Calculated properties

Q: What does binary-encounter-Bethe (BEB) theory on Hartree-Fock orbitals with an ωB97M-V threshold give for gaseous Pd(OH)(dmap) (name: (1-dimethylamino-2-propoxo)(hydroxo)palladium) (remark: not checked against measurements)?
A: The peak total electron-impact ionisation cross-section is 22.9 Å² and the electron energy at which the ionization cross section peaks is 85 eV.